Computed values

1. Zr2HfS2Te3Se (Cm, #8), ordered Cm structure with 38% unlike-atom pairs: r²SCAN (remark: doubtful: it includes the strain energy of another functional's geometry) energy difference ΔE with respect to the Cm arrangement having 44% dissimilar-atom pairs -5.194 meV atom⁻¹